Formula, System, Theory, Remark, Result
free-standing (001) slab of tetragonal (P42/nmc) ZrO2 with 8 cation layers, "hkl in the 3.6 × 3.6 × 5.2 Å cell setting, O → 2 F substitution at a coverage of 2 per 26 Å² on each surface", r2SCAN+rVV10, "not checked against measurements; the film left that phase as it relaxed, and what it became depends on the search", "excess energy per surface area (mean of both faces, relative to the crystal and free HF and H2O at 0 K) -1.253 J/m²; energy relative to the bulk monoclinic (P21/c) phase and free HF and H2O at 0 K -191.7 meV per cation; energy change from the bare film (per O replaced by 2 F, taking up HF and giving off H2O, negative if favorable) -2.342 eV; magnitude of the difference between its faces' vacuum levels 0.01 eV"
free-standing (101) slab of polar orthorhombic (Pca21) HfO2 with 8 cation layers, "bulk P along [001], H2O surface density of 1 per 36 Å² on each of the two faces", r2SCAN on r2SCAN+rVV10 geometries, not checked against measurements; includes the effect of the field from its faces' net charge; it may have no barrier to the lower form; only metastable, "excess energy per surface area (mean of both faces, relative to the crystal and free H2O at 0 K) 1.018 J/m²; energy relative to the bulk monoclinic (P21/c) phase and free H2O at 0 K 350.7 meV per cation"